First-principles data

monoclinic AgCdKS2 (No. 13) by DFT (LDA) => electron effective mass 0.39 electron masses
hexagonal Cl2HY (No. 194), +1% uniaxial strain along [1-100] by GLLB-SC => electron effective mass 1.43 electron masses